Al3Y6LiSe14 [P3] by HSE06 => computed smallest direct band-gap energy E_g,dir 2.90 eV, computed E_g (with SOC) 2.54 eV
ScBaO3 [Pm-3m] by r²SCAN => shear modulus μ 49 GPa, elastic modulus (E) 131 GPa
Ta9BiAg8Li2Cs20Te40 [F222] by HSE06 => computed band gap E_g 1.03 eV
ordered Cs0.5K0.5CuTe0.5S0.5 [Pmmn] by HSE06 => computed smallest direct band-gap energy E_g,dir 2.48 eV
TaCrMn2O6 [R32] by r²SCAN+U => volume 11.2 A^3/atom
HfZnN2 [C2/m] by r²SCAN => magnetic moment 0.00 μB per atom
La2Rh2In [P4/mbm] by r²SCAN => E_f -0.78 eV atom⁻¹
ZrVC2 [P63/mmc], (10-12) surface by r²SCAN => work function φ 3.82 eV
AlLi3P2 [Cmce] by r²SCAN => high-frequency dielectric constant ε_∞ (r2SCAN) 6.28
NaPO3NH3 [R-3] by r²SCAN+rVV10 => shear modulus μ 18 GPa, elastic modulus (E) 47 GPa
ScCuSrS3 [Cmcm] by the study of doping limits (r²SCAN, against HSE06's band edges) => Fermi-level limit for hole doping, measured upward from the top of the valence band -0.38 eV, depth of the n-type pinning level below the bottom of the conduction band 0.43 eV
w-BN [P6_3mc] by a calculation of effective masses (r²SCAN on HSE06's structure, without spin-orbit coupling) => smallest energy separation to the next band among states near the valence band maximum 0.00 eV, minimum eigenvalue of the hole effective-mass tensor 0.81 m_0, highest hole effective mass in any crystal direction 1.25 m_0, abs(E_v↑ − E_v↓) 0.00 eV, vertical energy spacing from the valence band edge to the next band below 0.00 eV
AlAs [Pbam] by r²SCAN+rVV10 => shear modulus μ 38 GPa, elastic modulus (E) 97 GPa; vs experiment: AlAs (F-43m): shear modulus = 42.4 GPa, Young's modulus = 116 GPa
TlIn7P8 [Fmm2], (010) surface by the study of adsorption in HSE06+D4 (starting from r²SCAN+rVV10's structures) (remark: on one of two sides that nearly tie) => O* adsorption energy ΔE_ads (hybrid DFT, HSE06+D4) 0.92 eV, S* adsorption energy ΔE_ads (hybrid DFT, HSE06+D4) -0.28 eV, HSE06+D4 adsorption energy difference (O minus S) 1.20 eV
ordered Sr0.5Ca0.5CoSi [Pmma] by r²SCAN => B_0 41 GPa
HfY2Ca2CO2N2 [I4/mmm] by r²SCAN => magnetic moment 0.00 μB per atom
Al3CoSi2O10 [Pca2_1] by r²SCAN => density ρ 3.59 g/cm^3, energy relative to competing phases 40 meV atom⁻¹, cohesive energy 6.18 eV atom⁻¹
Al2Nb3C(211) [P4_132] by r²SCAN+rVV10 => work function φ 3.85 eV
Cu2SiTe3 [Cc] by r²SCAN => B_0 58 GPa
Ag4SnGe3P4H12I8Br4 [P1], carriers: holes by HSE06 with spin-orbit coupling where it matters, at 300 K => HSE06 density-of-states hole mass m_dh 0.69 m_0
Ag2Tb5Sb [I4/mcm] by r²SCAN+rVV10 => volume 26.3 A^3/atom
WC-type RuB by PBEsol => density ρ 9.37 g/cm^3, energy relative to competing phases -54 meV atom⁻¹, DOS(E_F) 0.26 per eV per atom
PdHf(111) [Cmcm] by r²SCAN => work function φ 4.09 eV
WAlO4 [C2/m] by r²SCAN => density ρ 7.69 g/cm^3, energy relative to competing phases -17 meV atom⁻¹, cohesive energy 6.52 eV atom⁻¹; vs experiment: density = 7.69 g/cm³ (single crystal)